Computed values

At the r2SCAN with HSE06 band edges level, H in an interstitial position (H_i) in Au2 F8 Zn1 (P2_1/c, monoclinic) (at the allowed chemical potentials that minimize its formation energy) shows a charge-state +1 formation energy (E_F at the VB maximum) of -1.00 eV, a charge-state 0 formation energy (E_F at the VB maximum) of 1.04 eV and a charge-state -1 formation energy (E_F at the VB maximum) of 4.71 eV.
At the r2SCAN with HSE06 band edges level, Ba on Cs's site in CsNa8B21O36 (I-4) (in the growth that favours it most) shows a charge-state +1 formation energy (E_F at the VB maximum) of -2.65 eV, a charge-state 0 formation energy (E_F at the VB maximum) of 2.66 eV and a charge-state -1 formation energy (E_F at the VB maximum) of 9.02 eV.
At the r2SCAN+rVV10 with HSE06 band edges level, a Ba monovacancy (V_Ba) in Au2 Ba1 S4 Sn1 (C222_1, orthorhombic) (at the allowed chemical potentials that minimize its formation energy) shows a charge-state 0 formation energy (E_F at the VB maximum) of 2.15 eV, a charge-state -1 formation energy (E_F at the VB maximum) of 2.20 eV and a charge-state -2 formation energy (E_F at the VB maximum) of 2.40 eV.
At the r2SCAN with HSE06 band edges level, Sn on Sb's site in YNiSb (F-43m) (in the growth that favours it most) shows a charge-state 0 formation energy (E_F at the VB maximum) of 0.05 eV and a charge-state -1 formation energy (E_F at the VB maximum) of 0.07 eV.